First-principles data

Calculations on a (010) slab of Al$_2$AgSrSi in Imm2 (10.9-Å-thick slab) with vdW-DF-C09 (remark: doubtful: it includes the strain energy of another functional's geometry) yield an E$_{surf}$ of 1.20 J m⁻².
Calculations on a (110) slab of Cu$_4$Si in I4/m (4.0-Å-thick slab) with DFT (r2SCAN) yield an E$_{surf}$ of 1.84 J m⁻².
With MACE-MPA-0 (machine-learned potential), we obtain for a (010) slab of NiCo$_4$Ru in Amm2 (6.3-Å-thick slab) an E$_{surf}$ of 2.55 J m⁻².
Calculations on the (110) surface of TiTaMo2 in Cmcm (10.3 Å film) with PET-OMAD-S (machine-learned potential) yield an E$_{surf}$ of 2.90 J m⁻².
Calculations on a (010) slab of VNbC in C2/m (4.5-Å-thick slab) with hybrid DFT (HSE06) (remark: doubtful: it includes the strain energy of another functional's geometry) yield an E$_{surf}$ of 3.06 J m⁻².
Calculations on a (110) slab of RhRu$_4$Ti$_5$ in P4/mmm (4.3-Å-thick slab) with DFT (r2SCAN) yield an E$_{surf}$ of 2.41 J m⁻².
Calculations on the (110) surface of Sc5Co4Ga in P4/mmm (8.8 Å film) with DFT (LDA) (remark: doubtful: it includes the strain energy of another functional's geometry) yield an E$_{surf}$ of 1.85 J m⁻².
Calculations on a (100) slab of Ga$_4$CuRh$_3$ in I4/mmm (4.0-Å-thick slab) with DFT-PBEsol yield an E$_{surf}$ of 1.53 J m⁻².
Calculations on a (11-20) slab of GaAuTi$_4$C$_2$ in P-6m2 (4.6-Å-thick slab) with DFT-PBEsol yield an E$_{surf}$ of 2.43 J m⁻².
With r2SCAN+rVV10, we obtain for a (010) slab of Zn$_2$HgSe$_3$ in Cc (18.5-Å-thick slab) (remark: doubtful: it includes the strain energy of another functional's geometry) an E$_{surf}$ of 0.43 J m⁻².
With hybrid DFT (HSE06), we obtain for a (100) slab of NiAg$_2$Sr$_2$O$_2$Se$_2$ in I4/mmm (4.0-Å-thick slab) (remark: doubtful: it includes the strain energy of another functional's geometry) an E$_{surf}$ of 0.82 J m⁻².
Calculations on a (001) slab of TiAs in P2$_1$3 (5.0-Å-thick slab) with r2SCAN+SOC (remark: doubtful: it includes the strain energy of another functional's geometry) yield an E$_{surf}$ of 0.31 J m⁻².
Calculations on a (0001) slab of Sn$_2$Pd$_4$Mg in R-3m (7.2-Å-thick slab) with r2SCAN+SOC yield an E$_{surf}$ of 0.72 J m⁻².
With DFT-PBEsol, we obtain for a (110) slab of Bi$_2$GaIn$_6$ in C2/m (9.3-Å-thick slab) an E$_{surf}$ of 0.41 J m⁻².
Calculations on a (100) slab of SnCdRb$_2$Te$_4$ in I-42m (13.1-Å-thick slab) with PET-OMAD-S (machine-learned potential) yield an E$_{surf}$ of 0.17 J m⁻².
Calculations on a (110) slab of Ru$_3$Nb$_5$ in P4/mmm (11.2-Å-thick slab) with WC (remark: doubtful: it includes the strain energy of another functional's geometry) yield an E$_{surf}$ of 2.48 J m⁻².